- In2MgN2 (#166): r2SCAN+rVV10 ΔHf -0.4 eV atom⁻¹